We ran r2SCAN on GaOF [P41212] and found that its heat of formation is -2.44 eV per atom. When Ba2 S3 Zn1 [Cmc21] (without spin polarization) is calculated with r2SCAN, the heat of formation is -1.78 eV per atom. We ran r2SCAN on Cu2 Si3 Sr3 [Cmcm] and found that its heat of formation is -0.40 eV per atom. We ran r2SCAN on Pd1 Sn1 Zr1 [F-43m] and found that its heat of formation is -0.86 eV per atom. When ordered ZnGeSb0.5As1.5 [C2] is calculated with HSE06, the heat of formation is -0.17 eV per atom. We ran r2SCAN+rVV10 on Sb2 Se2 Te1 [Pnma] and found that its heat of formation is -0.22 eV per atom. When Ba1 Gd2 Ni1 O5 [Immm] is calculated with r2SCAN+U, the heat of formation is -3.06 eV per atom. We ran r2SCAN on TiFeCoAl [F-43m] and found that its heat of formation is -0.47 eV per atom.